Simulation summary

## Ga₇PSb₆ (P1), neutral point defect V(Ga) (site 6 of 7), relative to the pure elements, supercell of 28 atoms
r2SCAN results
ΔEf: 2.37 eV

## PbAgCsF₆ (P312), neutral point defect Liᵢ, supercell of 27 atoms
HSE06 results
maximum host-atom displacement: 2.750 Å

## MgCu4In (F-43m), Zn substituting for In, 1 in 4
PBEsol results
density of states within about 0.4 eV of the Fermi energy: 0.396 states/eV per atom

## Ge₂Si₃C₂ (Cm), neutral point defect V(C) (site 2 of 4), relative to the pure elements, supercell of 42 atoms
PET-OMat-S (machine-learned potential) results
ΔEf: -0.35 eV

## In₂Ir₂Sr (P4/nmm), neutral point defect V(Ir) (4-fold site), relative to the pure elements, supercell of 30 atoms
r2SCAN results
ΔEf: -0.08 eV

## BaNiGa2 (Cmcm), (001) surface, 3.5 Å film
r2SCAN+rVV10 results
density of states within about 0.2 eV of the Fermi energy: 0.858 states/eV per atom

## CoNiAgAl3 (I4/mmm)
MACE-MPA-0 (machine-learned potential) results
incompressibility: 135 GPa

## HfSc₂SiO₇ (Cm), neutral point defect V(Hf), supercell of 44 atoms
TM results
net magnetic moment of the simulation cell (spin only): 4 μB
highest spin magnetic moment among all atomic sites: 0.741 μB

## VTiAs (P4/nmm), (100)-oriented surface, thickness t = 8.9 Å
HSE06 results
density of states within about 0.2 eV of the Fermi energy: 0.408 states/eV per atom

## Fe3Ge (Pm-3m), Ta substituting for Fe, 1 in 24
HSE06 results
density of states within about 0.4 eV of the Fermi energy: 0.312 states/eV per atom
spin polarisation of the electronic states near the Fermi level: -36.26 %
net magnetic moment of the simulation cell (spin only): 63.87 μB
highest spin magnetic moment among all atomic sites: 3.058 μB

## AlGa₃P₄ (I2₁2₁2₁), neutral point defect V(P) (next to 4 Ga), relative to the pure elements, supercell of 32 atoms
PBEsol+D3(BJ) results
remark: doubtful: it includes the strain energy of another functional's geometry
ΔEf: 3.65 eV

## Ni₂Ti₃ (P4/mmm)
r2SCAN results
a-axis length: 2.980 Å
unit-cell parameter c: 15.86 Å
volumetric mass density: 6.153 g/cm^3
⟨dNN⟩: 2.602 Å
shortest interatomic distance: 2.544 Å

## wurtzite AlN (P6₃mc), point defect Li(Al), 1 out of 36
r2SCAN results
ΔE_sub: 6.18 eV

## Ag₂ThBa₂Se₅ (C2/m)
MS1 results
electron band mass: 0.55 m_0

## Y2Sc3InN6 (Pmm2), neutral Sc vacancy (site 3 of 3), 24-atom cell, from the pure elements
LDA results
remark: doubtful: it includes the strain energy of another functional's geometry
ΔEf: 9.17 eV

## TlFeBr3 (Pnma), (010) surface, 5.7 Å film
HISS results
calculated bandgap: 3.24 eV

## AlScY₂O₆ (R3̄)
MACE-MPA-0 (machine-learned potential) results
frequency of the lowest Γ-point optical mode (negative values denote imaginary frequencies): 114.7 cm^-1

## PtSnS₄ (P3̄m1), neutral point defect V(S) (site 1 of 4), relative to the pure elements, supercell of 36 atoms
LDA results
remark: doubtful: it includes the strain energy of another functional's geometry
ΔEf: 1.91 eV

## TiZrGe (I4/mmm)
PBEsol+DMFT results
largest screened d-shell local moment in the paramagnetic phase: 0.335 μB
largest equal-time local magnetic moment of any d shell: 1.666 μB
quasiparticle mass renormalization: 1.252

## AgPdSr₂ (P4/mmm), (110)-oriented surface, thickness t = 5.3 Å
PET-OMAD-S (machine-learned potential) results
surface formation energy: 0.44 J m⁻²

## Al₃GaInP₅ (R3m), (112̄0)-oriented surface, thickness t = 3.9 Å
LAK results
calculated minimum vertical band gap: 2.706 eV

## SnCu₄Ba₂Sb₃ (P4̄m2)
SCAN+rVV10 results
density of states within about 0.4 eV of the Fermi energy: 0.331 states/eV per atom

## Hg₂Cd₂SeTe₃ (Pmm2), point defect Au(Hg), 1 out of 8
HSE06 results
calculated maximum bandgap in the neighbourhood of the Fermi energy: 0.426 eV
calculated gap between the highest occupied and lowest unoccupied levels: 0.000 eV

## PdCoTi₂ (P4/mmm), (110)-oriented surface, thickness t = 5.9 Å
MACE-MPA-0 (machine-learned potential) results
surface formation energy: 1.77 J m⁻²

## Sn₃AlAg₁₂ (P4/mmm), point defect Au(Ag) (site 1 of 5), 8.33% Au doping
r2SCAN+SOC results
remark: doubtful
density of states within about 0.4 eV of the Fermi energy: 0.266 states/eV per atom

## Hf₄C₂AsTe (P6̄m2)
PBEsol results
c33: 317.0 GPa
c44: 145.6 GPa
polycrystalline Poisson's ratio ν (Hill average): 0.227
longitudinal sound velocity vl (polycrystalline): 5.158 km/s
polycrystalline transverse sound velocity: 3.066 km/s
θD^el: 399.1 K

## MoWTa₄ (P4/mmm), (110)-oriented surface, thickness t = 9.1 Å
HSE12s+SOC results
density of states within about 0.2 eV of the Fermi energy: 0.685 states/eV per atom

## SnCa₃Se₄ (P4/mmm), (110)-oriented surface, thickness t = 11.8 Å
SCAN+rVV10 results
ionisation energy: 4.33 eV

## Ru₃Ca₂O₈ (C2/m), (110)-oriented surface, thickness t = 14.9 Å
r2SCAN results
E_vac − EF: 4.41 eV

## MgK₂GeS₄ (I4̄2m), (100)-oriented surface, thickness t = 7.6 Å
HSE06 results
calculated minimum vertical band gap: 4.156 eV

## face-centered cubic Ir, point defect Ta(Ir), 1 out of 27
r2SCAN results
ΔE_sub: -2.67 eV

## Fe₁₀ZrSi₂ (C2/m), neutral point defect Fe(Si), relative to the pure elements, supercell of 26 atoms
PBEsol results
remark: doubtful: it relaxed to a cell whose proportions differ from the given one's by over 8%
ΔEf: 1.68 eV